Simulation summary

According to r2SCAN-D4//ωB97X-D3(BJ), the gas-phase reaction HfI4 + HOSiH2OSiH2OH → Hf(OSiH2OSiH2OH)I3 + HI (path: proton relay through the neighboring OH; second reactant: a molecular model of a pair of neighbouring silanols; surface modeled: silica) (remark: not checked against measurements; the direct proton transfer may be lower) has a ΔH_TS (298 K, singlet, step 2 of 2, vs. separated reactants) of -60.7 kJ mol⁻¹.
At the PW6B95-D3(BJ)//ωB97X-D3(BJ) level, the silyl-transfer reaction RhCl(CO)₂ + SiH₂Cl₂ → Rh(SiHCl₂)(CO)₂ + HCl in the gas phase (remark: not checked against measurements; a lower saddle may exist) shows a ΔH_TS (298 K, singlet, step 1 of 2, vs. separated reactants) of -39.8 kJ mol⁻¹.
At the PBE0-D3(BJ)//ωB97X-D3(BJ) level, the gas-phase oxidative addition RhCp + Si2H6 → Rh(SiH3)2Cp (remark: the same calculation in ωB97M-V missed its lab check on activation energies) shows a relative enthalpy of the triplet transition state for step 2 of 2 at 298 K (separated reactants = 0) of -148.5 kJ mol⁻¹.
According to r2SCAN-D4//ωB97X-D3(BJ), the gas-phase ligand exchange Ir(EtCp)(chd) + Al(CH3)3 → Ir(CH3)(chd) + Al(EtCp)(CH3)2 (chd: 1,3-cyclohexadiene) (remark: not checked against measurements) has a ΔH_TS (298 K, singlet, step 1 of 2, vs. separated reactants) of 74.8 kJ mol⁻¹.
At the PBE0-D3(BJ)//ωB97X-D3(BJ) level, the gas-phase formation of HfH(CH₃O)₃ and AlH₂(CH₃O) from Hf(CH₃O)₄ and AlH₃ via ligand exchange (remark: not checked against measurements) shows a ΔH_TS (298 K, singlet, step 2 of 2, vs. separated reactants) of -90.6 kJ mol⁻¹.
According to PBE0-D3(BJ)//ωB97X-D3(BJ), the gas-phase reaction Ru(C2H5)Cp(CO)2 + HOSiH2OSiH2OH → Ru(OSiH2OSiH2OH)Cp(CO)2 + C2H6 (second reactant: a molecular model of a pair of neighbouring silanols; surface modeled: silica) (remark: not checked against measurements; a proton relay through the neighboring OH wasn't searched, and can be far lower; a lower saddle may exist) has a ΔH_TS (298 K, singlet, step 2 of 2, vs. separated reactants) of 139.7 kJ mol⁻¹.
At the r2SCAN-D4//ωB97X-D3(BJ) level, the gas-phase formation of MoHF₅ and AlH₂F from MoF₆ and AlH₃ via ligand exchange (remark: not checked against measurements) shows a ΔH_TS (298 K, singlet, step 1 of 2, vs. separated reactants) of -13.7 kJ mol⁻¹.
According to r2SCAN-D4//ωB97X-D3(BJ), the gas-phase ligand exchange Ir(acac)(CO)2 + AlH3 → IrH(CO)2 + AlH2(acac) (acac: acetylacetonate) (remark: not checked against measurements; part of the path wasn't followed, so the barrier may be higher) has a ΔH_TS (298 K, singlet, step 1 of 2, vs. separated reactants) of -61.9 kJ mol⁻¹.
According to ωB97M-V//ωB97X-D3(BJ), RhCl(CO)₂ + N₂O → RhOCl(CO)₂ + N₂ (O transfer, gas phase) (remark: this method missed its lab check on activation energies; part of the path wasn't followed, so the barrier may be higher) has a transition-state enthalpy at 298 K (relative to the separated reactants, triplet path) of 161.8 kJ/mol.
At the r2SCAN-D4//ωB97X-D3(BJ) level, the gas-phase silylation Pt(CH3)2(cod) + Si2H6 → Pt(SiH3)(CH3)(cod) + SiH3CH3 (cod: 1,5-cyclooctadiene) (remark: not checked against measurements) shows a ΔH_TS (298 K, singlet, step 1 of 2, vs. separated reactants) of 74.1 kJ mol⁻¹.
At the r2SCAN-D4//ωB97X-D3(BJ) level, the gas-phase reaction Si(CH3)3(N(CH3)2) + Si(NH2)4 → Si(CH3)3(NH2) + Si(NH2)3(N(CH3)2) (second reactant: a molecular model of an amino group; surface modeled: silicon nitride) (remark: not checked against measurements) shows a ΔH_TS (298 K, singlet, step 1 of 2, vs. separated reactants) of 109.5 kJ mol⁻¹.
At the r2SCAN-D4//ωB97X-D3(BJ) level, the vapor-phase conversion of Ru(CH₂CHCH₂)₂ into RuH₂(CH₂CHCH₂)₂ via H₂ oxidative addition (remark: the same calculation in ωB97M-V missed its lab check on activation energies) shows a ΔH_TS (298 K, singlet, step 2 of 2, vs. separated reactants) of -77.4 kJ mol⁻¹.
According to PW6B95-D3(BJ)//ωB97X-D3(BJ), the gas-phase protolysis CoCp2 + HI → CoCpI + CpH (remark: the same calculation in ωB97M-V missed its lab check on activation energies) has a transition-state enthalpy at 298 K (relative to the separated reactants, doublet path, step 2 of 2) of 58.6 kJ/mol.
At the r2SCAN-D4//ωB97X-D3(BJ) level, the gas-phase formation of RhH(CO)₂ and Al(CH₃)₂Cl from RhCl(CO)₂ and AlH(CH₃)₂ via ligand exchange (remark: not checked against measurements) shows a ΔH_TS (298 K, singlet, step 2 of 2, vs. separated reactants) of -196.9 kJ mol⁻¹.
According to ωB97M-V//ωB97X-D3(BJ), the gas-phase addition reaction of WOCl₄ with BH₃ giving WH(BH₂O)Cl₄ (remark: not checked against measurements) has a ΔH_TS (298 K, singlet, step 2 of 2, vs. separated reactants) of -14.8 kJ mol⁻¹.
According to r2SCAN-D4//ωB97X-D3(BJ), the gas-phase formation of TiClI₃ and BCl₂I from TiI₄ and BCl₃ via ligand exchange (remark: not checked against measurements) has a ΔH_TS (298 K, singlet, step 2 of 2, vs. separated reactants) of 59.8 kJ mol⁻¹.
According to PW6B95-D3(BJ)//ωB97X-D3(BJ), the gas-phase addition reaction of WO₂Cl₂ with HCHO giving W(HCOO)(OH)Cl₂ (remark: not checked against measurements; strong spin-orbit coupling is left out) has a ΔH_TS (298 K, singlet, step 2 of 2, vs. separated reactants) of 193.6 kJ mol⁻¹.
According to PW6B95-D3(BJ)//ωB97X-D3(BJ), the gas-phase ligand exchange Cu(iPr-amd) + Al(CH3)2Cl → CuCl + Al(iPr-amd)(CH3)2 (iPr-amd: N,N'-diisopropylacetamidinate) (remark: not checked against measurements) has a ΔH_TS (298 K, singlet, step 2 of 2, vs. separated reactants) of -211.9 kJ mol⁻¹.
At the PW6B95-D3(BJ)//ωB97X-D3(BJ) level, the gas-phase ligand exchange Pt(MeCp)(CH3)3 + Al(CH3)2Cl → Pt(MeCp)(CH3)2Cl + Al(CH3)3 (remark: not checked against measurements) shows a ΔH_TS (298 K, singlet, step 2 of 2, vs. separated reactants) of 69.7 kJ mol⁻¹.
At the PBE0-D3(BJ)//ωB97X-D3(BJ) level, the gas-phase proton-transfer reaction TiI₄ + N₂H₄ → Ti(NH₂NH)I₃ + HI (remark: the same calculation in ωB97M-V missed its lab check on activation energies) shows a ΔH_TS (298 K, singlet, step 1 of 2, vs. separated reactants) of -33.6 kJ mol⁻¹.
At the CCSD(T)//ωB97X-D3(BJ) level, the gas-phase proton-transfer reaction IrF₆ + HI → IrF₅I + HF (remark: the same calculation in ωB97M-V missed its lab check on activation energies; strong spin-orbit coupling is left out; its basis overbinds saddles with such heavy atoms, so the barrier is probably too low) shows a transition-state enthalpy at 298 K (relative to the separated reactants, quartet path, step 1 of 2) of 25.1 kJ/mol.
At the r2SCAN-D4//ωB97X-D3(BJ) level, the gas-phase formation of WH(O)Cl₃ and Al(CH₃)₂Cl from WOCl₄ and AlH(CH₃)₂ via ligand exchange (remark: not checked against measurements; one step's saddle wasn't found in DFT) shows a ΔH_TS (298 K, singlet, step 2 of 2, vs. separated reactants) of -95.5 kJ mol⁻¹.
At the PW6B95-D3(BJ)//ωB97X-D3(BJ) level, the gas-phase ligand exchange Rh(CH2CHCHCH2)Cp + AlCl3 → Rh(CH2CHCHCH2)Cl + AlCpCl2 (remark: not checked against measurements) shows a ΔH_TS (298 K, singlet, step 1 of 2, vs. separated reactants) of -17.1 kJ mol⁻¹.
At the PBE0-D3(BJ)//ωB97X-D3(BJ) level, the gas-phase reaction SiCl(CH3)3 + Si(OCH3)(OSiH3)3 → Si(CH3)3(OSi(OSiH3)3) + CH3Cl (second reactant: a molecular model of a methoxy group; surface modeled: silica) (remark: not checked against measurements; one step's saddle wasn't found in DFT) shows a ΔH_TS (298 K, singlet, step 2 of 2, vs. separated reactants) of 229.5 kJ mol⁻¹.
At the PW6B95-D3(BJ)//ωB97X-D3(BJ) level, the gas-phase formation of Pt(CH₂CHCH₂)Cl and SiH₂ClCH₂CHCH₂ from Pt(CH₂CHCH₂)₂ and SiH₂Cl₂ via ligand exchange (remark: not checked against measurements) shows a ΔH_TS (298 K, singlet, step 2 of 2, vs. separated reactants) of 78.9 kJ mol⁻¹.
At the ωB97M-V//ωB97X-D3(BJ) level, the gas-phase ligand exchange MoCp(CO)2(NO) + AlH3 → MoH(CO)2(NO) + AlH2Cp (remark: not checked against measurements; one step's saddle wasn't found in DFT) shows a ΔH_TS (298 K, singlet, step 1 of 2, vs. separated reactants) of 30.0 kJ mol⁻¹.
According to PW6B95-D3(BJ)//ωB97X-D3(BJ), the gas-phase formation of Nb(C₂H₅)Br₄ and Al(C₂H₅)₂Br from NbBr₅ and Al(C₂H₅)₃ via ligand exchange (remark: not checked against measurements) has a ΔH_TS (298 K, singlet, step 2 of 2, vs. separated reactants) of -79.9 kJ mol⁻¹.
According to r2SCAN-D4//ωB97X-D3(BJ), the gas-phase silylation Rh(acac)(cod) + SiH4 → Rh(SiH3)(cod) + Hacac (Hacac: acetylacetone (enol), acac: acetylacetonate, cod: 1,5-cyclooctadiene) (remark: not checked against measurements) has a ΔH_TS (298 K, singlet, step 2 of 2, vs. separated reactants) of 87.3 kJ mol⁻¹.
According to CCSD(T)//ωB97X-D3(BJ), Co(CO)₃ + N₂O → CoO(CO)₃ + N₂ (O transfer, gas phase) (remark: the same calculation in ωB97M-V missed its lab check on activation energies; spin-contaminated; a large T1 diagnostic; its basis overbinds saddles with such heavy atoms, so the barrier is probably too low) has a transition-state enthalpy at 298 K (relative to the separated reactants, doublet path, step 2 of 2) of 37.2 kJ/mol.
According to ωB97M-V//ωB97X-D3(BJ), WOF₄ + CO → WF₄ + CO₂ (O transfer, gas phase) (remark: this method missed its lab check on activation energies; part of the path wasn't followed, so the barrier may be higher; a far lower saddle may exist) has a H(TS) − ΣH(isolated reactants) at 298 K for the singlet path of 174.0 kJ mol⁻¹.
At the r2SCAN-D4//ωB97X-D3(BJ) level, the gas-phase formation of MoHBr₃ and AlH₂Br from MoBr₄ and AlH₃ via ligand exchange (remark: not checked against measurements; the saddle lies below the separated products; part of the path wasn't followed, so the barrier may be higher) shows a transition-state enthalpy at 298 K (relative to the separated reactants, triplet path) of -53.4 kJ/mol.
At the PW6B95-D3(BJ)//ωB97X-D3(BJ) level, the gas-phase ligand exchange CoCp(CO)2 + AlH3 → CoH(CO)2 + AlH2Cp (remark: not checked against measurements; one step's saddle wasn't found in DFT) shows a ΔH_TS (298 K, singlet, step 2 of 2, vs. separated reactants) of -1.1 kJ mol⁻¹.